Computed values

Q: What does r2SCAN meta-GGA give for Sn$_{3}$C$_{2}$Ge [Cm]?
A: The average volume per atom is 19.7 Å^3/atom.

Task: estimate the DFT (PBE) result for NiRuCo$_{2}$ [P$\bar{6}$m2] (remark: not the ground state).
Answer: enthalpy of formation 0.13 eV per atom

Q: What does HSEsol give for Bi<sub>2</sub>AlFeO<sub>6</sub> [R3] ([0001] axis strained uniaxially by -1.5%) (remark: not the ground state)?
A: The magnetic moment per atom is 0.50 μ_B/atom.

Q: What does PET-MAD-S 1.6 (machine-learned potential) give for Ti$_{3}$SrBa$_{2}$O$_{9}$ [P4mm] (+1% biaxial strain in the (100) plane)?
A: The average volume per atom is 12.8 Å^3/atom.

Task: estimate the HSE06@PBE result for MgZnHfSnO6 [R3] (+2.4% uniaxial strain along [0001]).
Answer: calculated lowest direct band-gap energy E$_{dir}$ 5.015 eV

Q: What does DFT (PBEsol) give for Hf5C5O2 [C2/m]?
A: The crystal density is 11.55 g/cm^3, the average nearest-neighbor distance is 1.924 Å, the a is 10.84 Å, the cell parameter along the b axis is 3.251 Å, the unit-cell edge length c is 8.798 Å and the β (conventional cell) is 114.1 °.

Q: What does DFT (PBE) give for Ti2TaWCo8 [P3m1]?
A: The magnetic moment per atom is 0.35 μ_B/atom.

Q: What does DFT (PBEsol) give for rock salt SrO?
A: The a is 5.134 Å, the crystal density is 5.086 g/cm^3, the average nearest-neighbor distance is 2.567 Å, the minimum first-shell distance around O is 2.567 Å and the longest center-to-vertex distance in the O coordination polyhedron is 2.567 Å.
Experiment gives SrO (Fm-3m) a = 5.161 Å (NaCl type) and a density of 5.1 g/cm³ (cubic, 298 K).